Calculated properties

atomic Si adsorbed on Mo(111) was studied in rev-vdW-DF2, where its shortest Si–Mo bond length between adsorbate and surface equals 2.50 Å.

SiH₂CH₃ adsorbate on Mo₅Si₃(110), Si-terminated was studied in rev-vdW-DF2, where its shortest Si–Mo bond length between adsorbate and surface equals 2.49 Å, its shortest H–Mo bond length between adsorbate and surface equals 1.84 Å, its C–H bond length in the adsorbate equals 1.10 Å, its C–Si bond length in the adsorbate equals 1.89 Å and its r_max(Si–H), adsorbate-internal bonds equals 1.64 Å.

the SiCl₂SiCl₃ adsorbate on a Mo/Si-terminated (110) slab of tetragonal MoSi₂ was studied in rev-vdW-DF2, where its shortest Si–Mo bond length between adsorbate and surface equals 2.48 Å, its shortest Cl–Mo bond length between adsorbate and surface equals 2.67 Å, its r_max(Cl–Si), adsorbate-internal bonds equals 2.18 Å and its Si–Si bond length in the adsorbate equals 2.43 Å.

Within rev-vdW-DF2, SiH₂SiH₂ adsorbate on Mo₃Si(110), Si-terminated is found to have a shortest Si–Mo bond length between adsorbate and surface of 2.50 Å, a shortest Si-Si bond length at the adsorbate/surface interface of 2.52 Å, a shortest H–Mo bond length between adsorbate and surface of 1.79 Å, a r_max(Si–H), adsorbate-internal bonds of 1.78 Å and a Si–Si bond length in the adsorbate of 2.50 Å.

SiH₄ adsorbed at the bare (001) face of β-Mo₂N (coverage 0.69 per nm², intact) was studied in r2SCAN+rVV10 (remark: the surface is metastable, as it has a lower form; at best metastable, as a reacted form is lower in r2SCAN+rVV10), where its shortest bond from adsorbate Si to surface Mo equals 2.66 Å, its shortest bond from adsorbate H to surface Mo equals 1.89 Å, its shortest bond from adsorbate Si to surface N equals 1.75 Å and its largest Si-H bond length change, adsorbed minus free molecule equals 0.240 Å.